Computed values

Compound	Symmetry	System	Theory	Remark	Result
a-SiOCN (11 at.% H, Si40O40N18C10H14 supercell)	-	reaction Si-C + H2O → Si-OH + H-C of one molecule with one Si-C bond, at one 1.98 Å bond picked for a low transition state and for a low product, with the attacked Si bonded to 2 O, 1 N and 1 C, and the leaving C to 2 H and 2 Si at angles of 97°, 109° and 140° to the bond, at the transition state	r2SCAN+rVV10	the glass is a bond-switching model	Bader charge on the attacked Si atom 3.09 e; net Bader charge on the departing C -1.22 e; AIM charge on the oxygen atom from the reactant molecule -1.43 e; Bader charge q(H) of the transferred atom 0.68 e
single nickel adatom on the bare NiSi(010) surface indexed in the Pnma setting with b as the smallest lattice parameter	-	including any reaction with the surface	RPBE	the same calculation in r2SCAN+rVV10 missed its lab check; may include a change of the surface itself; it reacts with the surface, and a lower structure may well be missing; the thin slab distorts; the surface is metastable, as it has a lower form	binding energy relative to the free atom (positive = bound) 4.71 eV
bare TiN(100) surface	-	reaction InCp → In* + C5H5* (InCp = (cyclopentadienyl)indium), 1.16 nm² cell, gas at 10 Pa	transition-state theory on optB88-vdW//r2SCAN+rVV10	r2SCAN+rVV10 missed its lab check on sticking probabilities; a lower path may exist	lg(k_rev/s⁻¹), T = 250 °C 5.1
In2O3 in the amorphous phase	-	In atom (bonded to 5 O; 3.95 Å from the defect) at an O vacancy holding one H (charge -1; as H on metal; the missing O was bonded to 3 In; nearest metals In at 1.8 Å, In at 1.9 Å, In at 2.2 Å, In at 3.5 Å and In at 3.5 Å)	LAK on r2SCAN geometries	such values missed their lab check, which had only other elements; a learned potential made the glass; it may ionize in a larger cell; metals trap two of the electrons, and in HSE06 such forms are almost never as stable as charge +1	¹¹⁵In quadrupole coupling C_Q (eQV_zz/h) 224 MHz
inverse spinel zinc orthostannate	P4122, #91	Y atom occupying a Zn lattice site (Y_Zn), on the 4c site with 4 O neighbours at a mean 1.99 Å	DD-RSH-CAM + a hydrogenic model with r2SCAN's band mass	the host's gap may be too wide; this method missed its lab check	E(+/0) - E_VBM 4.75 eV; E_CBM - E(+/0) 0.03 eV
alpha-cristobalite SiO2 (101) surface carrying 4.9 × 10¹⁴ single silanols/cm²	-	band of the Ru-C stretch of CH bonded to two C and Ru (mixed with the skeletal bend at Ru bonded to five C and two O; skeletal bend at CH bonded to two C and Ru; one mode per cell) at the reacting site after the step O-H* + Ru(EtCp)(dmpd) → O-Ru(EtCp)* + Hdmpd (dmpd = 2,4-dimethylpentadienyl), 1.6 nm² cell	r2SCAN+rVV10	the product may have lower forms; less sure, as it couples to atoms that were held	share of the assigned vibration in the band 29 %
polar Pca2₁ phase of Hf0.5Zr0.5O2 with 18.8 cat.% Eu and compensating vacancies on 4.69% of O sites	-	stress-free, one quasi-random Hf13Zr13Eu6O61 cell, single domain, axis 1 the long one and 3 along the polarization as counted from fluorite	DFT-HSE06	not checked against measurements; the polar phase is strongly distorted; a more distorted form of the stress-free polar phase is lower	elastic stiffness constant C11 307 GPa; elastic stiffness constant C22 365 GPa; elastic stiffness constant C33 362 GPa; elastic stiffness constant C23 128 GPa; elastic stiffness constant C13 101 GPa; elastic stiffness constant C12 124 GPa
rutile tin dioxide	P42/mnm, #136	K atom occupying a Sn lattice site (K_Sn)	DFT-HSE06	-	ZPL for capture of a valence-band hole (initial charge state -2) 1.47 eV; reorganisation energy λ for hole capture by a centre of charge -2 0.90 eV; average phonon energy for hole capture in charge state -2 33 meV; lower-bound estimate of the Huang–Rhys parameter S for hole trapping in charge state -2 27.3; classical activation barrier to radiationless hole capture at a centre of charge -2 0.09 eV; emission peak energy for radiative hole capture in charge state -2 0.57 eV
wurtzite Al0.75Sc0.25N with Be on 18.8% of the cation sites and compensating vacancies on 6.25% of the N sites	-	stress-free, one quasi-random Al27Sc12Be9N45 cell, uniform polarization reversal through the layered hexagonal structure	DFT-r2SCAN	not checked against measurements	ΔEsw (switching barrier) 100.9 meV per formula unit; relative energy of the reversed state (initial state = 0, dopants not redistributed) 7.4 meV per formula unit; half the switched polarization along c 91.9 μC cm⁻²
single Rh atom on suspended graphene with a hexavacancy (one C6 ring missing) whose 6 rim atoms are each saturated with one F	-	-	HSE06+rVV10 on r2SCAN+rVV10 geometries	not checked against measurements; a trap on the path costs more to leave	ΔE‡ for passage through the sheet, relative to the landing site 1.86 eV
amorphous Ga-Zn-O with Ga:Zn = 1:2	-	O atom (bonded to 1 Ga and 3 Zn at 1.91 to 2.04 Å), defect-free, quenched sample 1	LAK on r2SCAN geometries	such values missed their lab check; a learned potential made the glass	¹⁷O NMR quadrupolar coupling parameter C_Q 1.71 MHz
OH(ads) → H(ads) + O(ads) on δ-Ni2Si(100) (Ni-terminated, cell axes b < a < c)	-	-	rev-vdW-DF2	this method missed its lab check	barrier height from the adsorbed reactant to the transition state 1.19 eV
oxygen interstitial defect in a-In-Ga-O, In/Ga = 1/1	-	at a site where it rests at charge 0 as a peroxide ion, with O bonded to Ga at 1.91 Å, In at 2.34 Å, and O bonded to In at 2.13 Å, In at 2.28 Å	HSE06 (relaxed in HSE06)	a learned potential made the glass; not checked against measurements, and a related check on crystals missed; the RPA puts such levels lower in energy; one site in one model; includes a lasting rearrangement of the glass	E_CBM - E(0/2-) 1.24 eV
4H-silicon carbide	-	Ni atom occupying a Si lattice site (Ni_Si), on the hexagonal site of Si, net spin 2 μB at charge 0 and 3 μB at charge -1	DFT-HSE06	from an extrapolated curve; such barriers missed their lab check, and real ones can be far lower	classical barrier to hole trapping by the defect in charge state -1, from configuration-coordinate curves 0.35 eV
w-GaN:Y with Y at 8.33% of cation sites	-	stress-free, one quasi-random Ga44Y4N48 cell	DFT-r2SCAN	not checked against measurements	low-frequency dielectric constant for E ⊥ c, clamped cell 10.19; static relative permittivity εr along c at constant strain 11.67
hydroxylated (-111) surface of monoclinic ZrO2, with 4.5 bridging OH groups per nm²	-	reaction O-H* + Ru(EtCp)2 → O-Ru(EtCp)* + EtCpH (Ru(EtCp)2 = bis(ethylcyclopentadienyl)ruthenium) at a full inhibitor layer of trimethoxy(propyl)silane (bound by Si(nPr)(OMe)3 + H* → SiC5H13O2* + CH4O; 2.3 per nm²), less one molecule per cell,, 1.33 nm² cell	HSE06-D3(BJ)//r2SCAN+rVV10	not checked against measurements	ETS − E(separated reactants) 1.74 eV; Ea from the adsorbed state 3.12 eV; shift of the transition-state energy by the inhibitor, inhibited less uninhibited surface, each at its best site 0.96 eV; ΔE, separated reactants → adsorbed products 1.27 eV; reaction energy between isolated reactants and isolated products 0.88 eV
the Ru adatom on hcp Ru(11-21)	-	ideal cut	DFT-PBEsol	not checked against measurements; this ideal face wouldn't be stable in equilibrium	energy of formation, E_f, measured from the bulk 0.12 eV
reduced-density amorphous InGaZnO4 (ρ = 4.75 g cm⁻³)	-	O atom (bonded to 3 In; 3.05 Å from the defect) at an O vacancy (charge +2; the missing O was bonded to 3 In; nearest metals In at 2.2 Å, In at 2.3 Å, In at 2.6 Å, Ga at 3.3 Å and Zn at 3.7 Å)	DFT-r2SCAN	not checked against measurements; a learned potential made the glass; includes a lasting rearrangement of the glass; without the cell's charged background, about 0.2 eV higher per unit of positive charge; with the core hole its sign may differ	initial-state O 1s binding energy relative to the average for oxygen in the defect-free film 0.02 eV; initial-state O 1s core-level binding energy shift relative to the same atom in the defect-free structure 0.29 eV
a-Si3N4 with 4.3 NH2/nm² and 4.3 NH/nm²	-	tris(cyclopentadienyl)lanthanum adsorbed, 1.16 nm² cell	HSE06-D3(BJ)//r2SCAN+rVV10	not checked against measurements; one patch of a glass that a learned potential made; the slab has a lower form	molecular adsorption energy (negative if bound) -1.73 eV
the gas-phase dissociative ionization e⁻ + TeF3 → TeF2 + F⁺ + 2 e⁻	-	-	B2GP-PLYP-D3(BJ)//ωB97X-D3(BJ)	not checked against measurements	thermochemical threshold at 0 K 20.60 eV
dissociative electron capture by gaseous InCl3(AsH3) to form the InCl3⁻ anion and neutral AsH3	-	-	CCSD(T)//ωB97X-D3(BJ)	not checked against measurements	thermochemical threshold at 0 K -1.84 eV
first intermediate in the aqueous cleavage of the Si-O bond of SiF3-OB(OH)2 (a cluster model of borosilicate glass) by HF	-	3 further explicit waters, etchant at 1 mol/L, associative path; at this point: adduct	ωB97M-V/SMD//B3LYP-D4	-	Si–O(leaving group) Wiberg bond index 0.66; charge of the central Si in Knizia's intrinsic atomic orbital scheme 2.06 e; intrinsic atomic orbital (IAO) charge of the departing oxygen -0.87 e
bare (110)-oriented tungsten surface	-	surface W atom (bonded to 10 W, and to C of the adsorbate; 0.1 Å above the adsorbate-free surface's top heavy atom; one of 2 alike) beside reacted CO2 (split into CO (on W) and O (on W)), coverage 0.88 per nm²	PBEsol ΔSCF on r2SCAN+rVV10 geometries	its lab check passed, but had no case like this; other products may be lower	W 4f7/2 XPS peak position on a Fermi-referenced binding-energy scale calibrated with one measured line 31.23 eV; tungsten 4f7/2 core-electron binding energy shift (ΔCEBE) from the same level in the substrate -0.16 eV
CHNH2_ads → CNH2_ads + H_ads on aluminum-terminated Al3Ta(110)	-	-	optB88-vdW//rev-vdW-DF2	the same calculation in rev-vdW-DF2 missed its lab check	barrier height from the adsorbed reactant to the transition state 0.90 eV